Calculated properties

Compound; Case; Theory; Zero-point energy [eV]
gaseous YH(OiPr)2⁻; doublet, anion of: hydridodiisopropoxoyttrium; ωB97X-D3(BJ); 5.421